First-principles data

## ZrB2 [P6/mmm], Rh on Zr's site
DFT (r2SCAN) results
remark: not checked against measurements; may not be converged with the cell's size
Rh impurity formation energy, referenced to bulk Rh and bulk Zr: 4.73 eV

## inward O transport at the ε-TaN(10-11) surface terminated by N, 9.5 at./nm² of adsorbed O (8 per simulation cell), weakest-bound atom migrating from the shallower (≤ 2.15 Å) to the deeper (2.15–4.3 Å) subsurface region, most stable site in each, others as surface spectators
r2SCAN+rVV10 on rescaled rev-vdW-DF2 geometries results
remark: not checked against measurements; the layer reconstructs the surface, and other reconstructions may be lower; a whole plane shifted sideways, so it may depend on the slab's size; the saddle leads to a state with a displaced host atom
energy barrier for the entire pathway, neglecting zero-point vibrational energy: 2.49 eV

## amorphous In-Ga-Zn oxide (In:Ga:Zn = 3:1:1), 14 Ga atoms, defect-free, quenched sample 6
LAK on r2SCAN geometries results
remark: such values missed their lab check; a learned potential made the glass
⁷¹Ga C_Q magnitude averaged over all sites: 15.8 MHz
site-averaged magnitude of the ⁷¹Ga NMR quadrupolar coupling C_Q (10 sites with 4 O in the first coordination shell): 16.0 MHz
site-averaged magnitude of the ⁷¹Ga NMR quadrupolar coupling C_Q (4 sites with 5 O in the first coordination shell): 15.4 MHz

## monoclinic (P21/c) HfO2 with Y on 6.25% of the cation sites and compensating vacancies on 1.56% of the O sites, clamped to the polar phase's (001) plane at -3% biaxial strain, in its own lowest orientation, one quasi-random Hf30Y2O63 cell
HSE06 on r2SCAN+rVV10 geometries results
remark: not checked against measurements
energy above the polar Pca2_1 film: -42.6 meV per formula unit

## Si-rich a-SiN:H with 13 at.% H (Si52N56H16 model), reaction Si-Si + NH3 → Si-NH2 + H-Si of one molecule with one Si-Si bond, one 2.43 Å target bond screened for a low TS, attacked Si coordinated by 3 N and 1 Si, leaving Si coordinated by 1 H, 2 N and 1 Si at 106°, 110° and 117° to the bond
r2SCAN+rVV10 results
remark: this method missed its lab check on reaction energies; the glass is a bond-switching model; other bonds change too
ΔEr with respect to the isolated gas molecule and the empty glass host (exothermic if < 0): -0.41 eV

## cubic boron monoarsenide, Cl-on-As substitution (Cl_As), charge state +2, free-carrier scattering neglected, defect concentration 1 × 10²⁰ cm⁻³
r2SCAN + T-matrix and Boltzmann transport results
remark: this method missed its lab check on dopants that give free carriers; rough, as an atom is too loosely held to be harmonic
κ_lat at room temperature with the defects modeled as pure mass disorder: 282 W m⁻¹ K⁻¹
phonon thermal conductivity at room temperature with defect-induced force-constant changes but no mass difference: 86.8 W m⁻¹ K⁻¹

## amorphous multicomponent oxide with In, Ga and Zn cations in a mole ratio of 4:1:1, In atom (bonded to 6 O; 3.96 Å from the defect) at interstitial H (charge +1; as a hydroxyl; nearest metals Zn at 2.5 Å, In at 2.6 Å, In at 2.6 Å, In at 3.3 Å and Zn at 3.4 Å)
HSE06 on r2SCAN geometries results
remark: such values missed their lab check, which had only other elements; a learned potential made the glass
¹¹⁵In quadrupole coupling C_Q (eQV_zz/h): 188 MHz

## reaction Ir(EtCp)(chd)* → Ir(EtCp)* + chd* on Ir(111) precovered with 3.7 NH per nm², 1.61 nm² cell, chd: 1,3-cyclohexadiene
rev-vdW-DF2 results
remark: this method missed its lab check on clean surfaces' barriers; the layer has a lower arrangement that the search missed; the search may have missed a lower arrangement of the layer; DFT didn't follow the whole path
activation energy (Ea) relative to the adsorbed reactant state: 1.60 eV
transition-state energy relative to the gas-phase reactant: 0.66 eV

## gaseous Rh(EtCp)(C2H4), name: (ethylcyclopentadienyl)(ethylene)rhodium
binary-encounter-Bethe (BEB) theory on G0W0 levels//ωB97X-D3(BJ) results
remark: not checked against measurements
electron-impact TICS at 50 eV: 30.7 Å²
electron-impact TICS at 70 eV: 32.0 Å²
electron-impact TICS at 100 eV: 30.9 Å²
electron-impact TICS at 200 eV: 24.4 Å²
electron-impact TICS at 500 eV: 14.3 Å²
electron-impact TICS at 1000 eV: 8.65 Å²

## α-cristobalite SiO2(101) with 4.9 single silanols per nm², reaction O-Zr(MeCp)2(OMe)* + H2O → O-Zr(MeCp)2(OH)* + MeOH (co-reactant's ligand exchange; following O-H* + Zr(MeCp)2Me(OMe) → O-Zr(MeCp)2(OMe)* + CH4; the grafted Zr is bonded to one O of the surface), 1.63 nm² cell
r2SCAN+rVV10 results
saddle-point distance R(H···O) of the bond formed in the reaction: 1.22 Å
saddle-point distance R(Zr···O) of the bond formed in the reaction: 2.29 Å
saddle-point distance R(O···H) of the bond broken in the reaction: 1.18 Å
saddle-point distance R(Zr···O) of the bond broken in the reaction: 2.35 Å
lower bound on the imaginary frequency of the transition state: 301 cm^-1

## wurtzite GaN [P63mc], Al on Ga's site next to Mn on Ga's site, charge +1, spin 3/2, about C1 symmetry, nucleus: N with 1 Mn at 1.88 Å and 3 Ga at 2.00 to 2.01 Å, 1.88 Å from the atom with the most spin
DD-PBE0 on HSE06 geometries results
¹⁴N isotropic hyperfine coupling constant: -3.20 MHz
dipolar hyperfine coupling T of ¹⁴N (A∥ = A_iso + 2T): -2.14 MHz
¹⁴N quadrupole coupling constant e²qQ/h: 1.33 MHz
site spin magnetisation (Voronoi-cell integration): -0.073 electrons

## amorphous In-Ga-Zn oxide (In:Ga:Zn = 1:2:1), O atom (bonded to 2 In, 1 Ga and 1 Zn at 1.95 to 2.31 Å), defect-free, quenched sample 5
r2SCAN with semicore states results
remark: such values missed their lab check; a learned potential made the glass
electric quadrupole coupling constant C_Q of the O-17 nucleus: 2.15 MHz

## the reaction RhCl(CO)2* → Rh(CO)2* + Cl* on Rh(111) precovered with 15.9 Zn per nm², 1.01 nm² cell
harmonic transition-state theory on RPBE//rev-vdW-DF2 results
remark: it may split as it lands; may be too fast, as any rise to the separated fragments isn't counted
log10 of the forward rate coefficient in s⁻¹ at 200 °C: 12.3
log10 of the forward rate coefficient in s⁻¹ at 300 °C: 12.4
log10 of the forward rate coefficient in s⁻¹ at 400 °C: 12.4

## the reaction Al(CH3)* + H* → Al* + CH4* on Al/Cu-terminated η2-CuAl(001) (axes b < c < a)
harmonic transition-state theory on RPBE//rev-vdW-DF2 results
lg(k_rev/s⁻¹) at 300 °C, site-normalised, unit coverages: -1.5

## reaction MoH2Cp2* → MoH2(Cp)* + (Cp)* on Si-terminated tetragonal MoSi2(112) precovered with 3.0 (Cp) per nm², slab cell with a surface area of 1.65 nm²
RPBE//rev-vdW-DF2 results
remark: the saddle has no imaginary mode on a rigid slab; the search may have missed a lower arrangement of the layer; a lower path may have been missed; DFT didn't follow the whole path; the reactant is unbound in this method, so this means little
activation energy (Ea) relative to the adsorbed reactant state: 1.77 eV

## MFM capacitor at V = 0 (film: Pca21 Hf0.5Zr0.5O2 (001), both electrodes: TiN (111) with Ti termination), 8 cation planes thick, ordered alloy, rock-salt TiN strained to fit the film, abrupt single-domain model, polarization counted from cubic fluorite, with Y in place of all the outermost cations and 1/2 O removed for each outermost cation at its top interface, polarized toward the top interface
TASK on r2SCAN+rVV10 geometries results
remark: the same calculation in HSE06 missed its lab check
electron barrier Φe at the interface with negative bound polarization charge: 1.05 eV
electron Schottky barrier height with polarization pointing toward the interface: 0.59 eV
hole Schottky barrier height with polarization pointing away from the interface: 4.27 eV
hole injection barrier at the electrode to which the polarization points: 4.74 eV

## Ta4N3 [No. 139], interstitial Al diffusion, vacancy-ordered B1 superstructure
DFT (r2SCAN) results
q_Bader(Al) at the transition state: 0.89 e
magnetic moment of Al at the transition state: 0 μB
relaxation volume at the saddle point: 21.0 Å3
shortest Al-Ta interatomic distance at the saddle point: 2.36 Å
shortest Al-N interatomic distance at the saddle point: 2.83 Å

## reaction Sc(Me-amd)2* → Sc(Me-amd)* + Me-amd* on Sc/Si-terminated ScSi(010) (axes c < a < b), Me-amd: N,N'-dimethylacetamidinate
harmonic transition-state theory on RPBE//rev-vdW-DF2 results
remark: the saddle has no imaginary mode on a rigid slab; the barrier may be too low, as DFT didn't follow the whole path; the saddle is mainly another motion than the bond's breaking
log10 of the forward rate coefficient in s⁻¹ at 200 °C: -14.4
log10 of the forward rate coefficient in s⁻¹ at 300 °C: -9.7
log10 of the forward rate coefficient in s⁻¹ at 400 °C: -6.4
lg(k_rev/s⁻¹) at 300 °C, site-normalised, unit coverages: -2.9

## β-Si3N4(0001) with 6.0 NH2 and 6.0 NH per nm², etch step (*N)2(*NH)Si(OCH3) + HF(g) + H2O(g) → (*N)2(*NH)SiF + CH3OH(g) + H2O(g) (HF replacing OCH3, with H2O as the proton's relay), 1.50 nm² cell
transition-state theory on HSE06-D3(BJ)//r2SCAN+rVV10 with a CCSD(T) cluster correction results
remark: r2SCAN+rVV10 missed its lab check on barriers; a lower path may exist; a proton is already shared or passed in the adsorbed state
log10 of the rate constant in s⁻¹ for reaction from the adsorbed state at 25 °C: -20.5
log10 of the rate constant in s⁻¹ for reaction from the adsorbed state at 250 °C: -7.1
log10 of the rate constant in s⁻¹ for reaction from the adsorbed state at 600 °C: 0.0

## pristine Co(0001), Cl atom (bonded to 3 Co of the surface; one of 3 alike) of reacted InCl3 (split into In (on Co) and 3 × Cl (on Co)), adsorbed at an areal density of 1.19/nm²
r2SCAN+rVV10 results
remark: other products may be lower
minimum Cl–Co bond distance to the substrate: 2.33 Å
longest Cl–Co bond length to the surface: 2.37 Å
height above the topmost non-hydrogen atom of the adsorbate-free surface: 1.9 Å

## gaseous MoHCl, name: chlorohydridomolybdenum
G0W0@ωB97X-D3(BJ)//ωB97X-D3(BJ) results
remark: not checked against measurements
IE of occupied level 7, numbered from the top with degenerate levels merged: 11.4 eV
IE of occupied level 8, numbered from the top with degenerate levels merged: 12.0 eV
IE of occupied level 9, numbered from the top with degenerate levels merged: 12.4 eV
IE of occupied level 10, numbered from the top with degenerate levels merged: 12.7 eV
IE of occupied level 11, numbered from the top with degenerate levels merged: 23.9 eV

## ZB AlN containing 25% magnesium and 8.33% tungsten (cation basis), stress-free, Al32Mg12W4N48 SQS supercell, one configuration
HSE06 on r2SCAN+rVV10 geometries results
remark: not checked against measurements
valence-band maximum relative to that of the wurtzite phase, aligned at the anions: -0.43 eV
E_CBM − E_CBM(wurtzite), aligned at the anions: 0.48 eV

## an extra Nb atom in amorphous Zr41Si11N48, relaxed from the largest voids, mean over sites
DFT (r2SCAN) results
remark: not checked against measurements; a learned potential made the glass; an estimate, as the glass settled further at some sites; the glass settled further at some sites
E_sol (ref. bulk Nb): 0.45 eV

## a bilayer of α-In2Se3-type In2S3 (fourfold side up) on α-In2Se3-type In2S3 (fourfold side down) sliding from AbBcA BaCcB to AbBcA CbAaC stacking, at +4% biaxial strain, sites lettered from the bottom, anions in capitals
DFT-LDA results
remark: not checked against measurements; a change to the β form may be easier than sliding
interlayer sliding barrier: 33.10 meV per unit cell
areal sliding energy barrier: 2.416 meV/Å^2

## monoclinic hafnium(IV) oxide [No. 14], S-on-O substitution adjacent to a Zr-on-Hf substitution (S_O–Zr_Hf), minimum-energy configuration at every charge state
hybrid DFT (HSE06) results
remark: its two charges lie on unlike sites or axes; not checked against measurements
thermodynamic transition level ε(+2/0) relative to the valence band maximum at a hydrostatic volumetric strain of -1.5%: 2.019 eV
thermodynamic transition level ε(+2/0) relative to the valence band maximum at a hydrostatic volumetric strain of +1.5%: 2.075 eV
ε(+2/0) − E_VBM at -2% biaxial (001) strain: 2.184 eV
ε(+2/0) − E_VBM at +2% biaxial (001) strain: 1.977 eV
CTL (+2/0) referenced to the valence band edge at -1% strain, uniaxial loading along [100]: 2.049 eV
CTL (+2/0) referenced to the valence band edge at +1% strain, uniaxial loading along [100]: 2.042 eV

## columbium carbide (NbC) [No. 225], Ga diffusion by exchange with a vacancy, Nb-site substitutional–vacancy pair, vacancy also on the Nb site
PBEsol on r2SCAN geometries results
remark: the same calculation in r2SCAN missed its lab check; the ideal crystal is unstable in this method
Ea for diffusion at constant cv: 4.56 eV

## GaSb (F-43m) with Si on 1.56% of the Ga sites (2.7×10²⁰ cm⁻³), periodic array of neutral dopants, at the undoped r2SCAN+rVV10 lattice, no spin-orbit coupling
DFT (r2SCAN) results
remark: the same calculation in HSE06 missed its lab check
absorption-edge blueshift of the pristine host in the rigid-band approximation (RBA) at equivalent electron doping: 0.456 eV
optical effective mass of the undoped host in the rigid-band approximation at the same electron concentration: 0.153 m_e
bare plasma frequency ωp of the pristine host under rigid-band n-type doping to the same carrier density: 1.58 eV

## O-deficient orthorhombic Pca2_1 Hf0.5Zr0.5O2 with uncompensated vacancies on 1.56% of the O sites, epitaxially strained to the (111) plane of the polar phase at 0% biaxial strain, in its own lowest-energy orientation, single Hf16Zr16O63 SQS
r2SCAN+rVV10 results
remark: not checked against measurements
pseudocubic short-axis length: 5.042 Å
intermediate pseudocubic lattice parameter: 5.055 Å
pseudocubic long-axis length: 5.249 Å

## α-AlF3(01-12) + 1 AlF3, ligand transfer F* + Zn(CH3)2 → CH3* + ZnF(CH3), which hands CH3 to the added Al atom (originally bonded to 5 F), 1.92 nm² slab cell
RPBE//r2SCAN+rVV10 results
remark: r2SCAN+rVV10 missed its lab check on barriers; a more strongly bound state lies off this path
overall barrier including desorption (largest rise from any state to a later one): 0.91 eV

## gas-phase dissociation Sc(iPr)Cl2⁺ (rearranged) → Sc(iPr)Cl⁺ + Cl
ωB97M-V//ωB97X-D3(BJ) results
remark: not checked against measurements
energy of dissociation at 0 K: 3.15 eV

## surface reaction HfH(NH2)_ads → Hf(NH2)_ads + H_ads on HfN(100), Hf/N termination
harmonic transition-state theory on RPBE//rev-vdW-DF2 results
log10 of the forward rate coefficient in s⁻¹ at 200 °C: 0.1
log10 of the forward rate coefficient in s⁻¹ at 300 °C: 2.4
log10 of the forward rate coefficient in s⁻¹ at 400 °C: 4.0
lg(k_rev/s⁻¹) at 300 °C, site-normalised, unit coverages: 9.5

## cubic Y2O3 [Ia-3], Ge on Y's site next to Ge on Y's site, charge +1, spin 1/2, on the Y site with 6 O at a mean 2.28 Å and the Y site with 6 O at a mean 2.28 Å, about C1 symmetry, nucleus: Ge with 3 O at 1.82 to 1.89 Å, part of the defect and with the most spin
hybrid DFT (HSE06) results
remark: this charge is never the stable one; the isotropic part lacks core polarization
⁷³Ge A-tensor principal component with the smallest absolute value: -779 MHz
⁷³Ge principal hyperfine coupling constant of intermediate magnitude: -780 MHz
principal component of A(⁷³Ge) with the largest absolute value: -830 MHz